First-principles data

crystal; symmetry; method; result
CrP2Se6; R3, rhombohedral; r2SCAN+rVV10; "nearest-neighbour P–P distance 2.19 Å; nearest-neighbour bond length d(P–Se) 2.20 Å; nearest-neighbour bond length d(Cr–Se) 2.52 Å"
Ag6Te2Se; C2/m, monoclinic; r2SCAN; "nearest-neighbour bond length d(Ag–Se) 2.78 Å; nearest-neighbour bond length d(Ag–Te) 2.84 Å"
MoP2; Cmc2_1, orthorhombic; r2SCAN; "nearest-neighbour P–P distance 2.16 Å; nearest-neighbour bond length d(Mo–P) 2.48 Å"
Mg2CrN3; Cmc21; r2SCAN; "nearest-neighbour bond length d(Cr–N) 1.74 Å; nearest-neighbour bond length d(Mg–N) 2.07 Å"
SrBiO(AsO4); P-1, triclinic; r2SCAN; "nearest-neighbour bond length d(As–O) 1.68 Å; nearest-neighbour bond length d(Bi–O) 2.10 Å; nearest-neighbour bond length d(Sr–O) 2.51 Å"
NdNi2As2; P4/nmm; r2SCAN; "nearest-neighbour bond length d(Ni–As) 2.37 Å; nearest-neighbour bond length d(Nd–Ni) 3.13 Å"
hexagonal WC; -; r2SCAN; nearest-neighbour bond length d(W–C) 2.20 Å
YbNiSi2; Cmcm, orthorhombic; r2SCAN; "nearest-neighbour bond length d(Ni–Si) 2.24 Å; nearest-neighbour bond length d(Yb–Si) 3.00 Å"
BaSrPdO3; C2/m, monoclinic; r2SCAN; "nearest-neighbour bond length d(Pd–O) 2.02 Å; nearest-neighbour bond length d(Sr–O) 2.52 Å; nearest-neighbour bond length d(Ba–O) 2.59 Å"
LaCu3O4; Pm-3n, cubic; r2SCAN; "nearest-neighbour bond length d(Cu–O) 2.03 Å; nearest-neighbour bond length d(La–O) 2.49 Å"
CuZnSnO4; Imma, orthorhombic; r2SCAN; "nearest-neighbour bond length d(Zn–O) 1.98 Å; nearest-neighbour bond length d(Cu–O) 1.99 Å; nearest-neighbour bond length d(Sn–O) 2.06 Å"
Be4TeO7; F-43m, cubic; r2SCAN; "nearest-neighbour bond length d(Be–O) 1.62 Å; nearest-neighbour bond length d(Te–O) 1.92 Å"
spinel CdCr2Se4; Fd-3m, cubic; r2SCAN; "nearest-neighbour bond length d(Cr–Se) 2.55 Å; nearest-neighbour bond length d(Cd–Se) 2.61 Å"
K3InP2; Ibam, orthorhombic; r2SCAN+rVV10; "nearest-neighbour bond length d(In–P) 2.64 Å; nearest-neighbour bond length d(K–P) 3.22 Å"
BaGd2Sc2O7; P4_2/mnm, tetragonal; r2SCAN; "nearest-neighbour bond length d(Sc–O) 2.05 Å; nearest-neighbour bond length d(Gd–O) 2.20 Å; nearest-neighbour bond length d(Ba–O) 2.72 Å"
CaMgO2; Pmmn, orthorhombic; r2SCAN; "nearest-neighbour bond length d(Mg–O) 2.10 Å; nearest-neighbour bond length d(Ca–O) 2.30 Å"
NH4La(SO4)2; P2_1/m, monoclinic; r2SCAN; "nearest-neighbour bond length d(N–H) 1.02 Å; nearest-neighbour bond length d(S–O) 1.46 Å; nearest-neighbour bond length d(La–O) 2.42 Å"
TlCuSe; P4/nmm, tetragonal; r2SCAN+rVV10; "nearest-neighbour bond length d(Cu–Se) 2.50 Å; nearest-neighbour bond length d(Tl–Se) 3.16 Å"
sillenite-type Bi12SiO20; -; r2SCAN; "nearest-neighbour bond length d(Si–O) 1.64 Å; nearest-neighbour bond length d(Bi–O) 2.12 Å"
D1a WNi4; -; r2SCAN; "nearest-neighbour Ni–Ni distance 2.51 Å; nearest-neighbour bond length d(W–Ni) 2.52 Å"
CaMg2WN4; Pmn21; r2SCAN; "nearest-neighbour bond length d(W–N) 1.86 Å; nearest-neighbour bond length d(Mg–N) 2.08 Å; nearest-neighbour bond length d(Ca–N) 2.33 Å"
Pb2Bi2Se5; P-3m1, trigonal; r2SCAN+rVV10; "nearest-neighbour bond length d(Bi–Se) 2.86 Å; nearest-neighbour bond length d(Pb–Se) 3.04 Å"
OsO2; P4_2/mnm, tetragonal; r2SCAN; nearest-neighbour bond length d(Os–O) 1.95 Å
Ba2P2O7; Pnma; r2SCAN; "nearest-neighbour bond length d(P–O) 1.51 Å; nearest-neighbour bond length d(Ba–O) 2.60 Å"
SiO2; C2221; r2SCAN; nearest-neighbour bond length d(Si–O) 1.60 Å
MgSiO3; Pbca, orthorhombic; r2SCAN; "nearest-neighbour bond length d(Si–O) 1.59 Å; nearest-neighbour bond length d(Mg–O) 1.99 Å"
PtSe2; R-3m, rhombohedral; r2SCAN+rVV10; nearest-neighbour bond length d(Pt–Se) 2.51 Å
CaP2N4; Cc, monoclinic; r2SCAN; "nearest-neighbour bond length d(P–N) 1.61 Å; nearest-neighbour bond length d(Ca–N) 2.34 Å"
Hf2Si; I4/mcm, tetragonal; r2SCAN; "nearest-neighbour Si–Si distance 2.59 Å; nearest-neighbour bond length d(Hf–Si) 2.79 Å"
K2PbCr2O8; R-3m, rhombohedral; r2SCAN; "nearest-neighbour bond length d(Cr–O) 1.62 Å; nearest-neighbour bond length d(Pb–O) 2.59 Å; nearest-neighbour bond length d(K–O) 2.61 Å"
BaZnO2; Cmcm, orthorhombic; r2SCAN; "nearest-neighbour bond length d(Zn–O) 1.97 Å; nearest-neighbour bond length d(Ba–O) 2.75 Å"
BaBPO5; P3121; r2SCAN; "nearest-neighbour bond length d(B–O) 1.44 Å; nearest-neighbour bond length d(P–O) 1.50 Å; nearest-neighbour bond length d(Ba–O) 2.68 Å"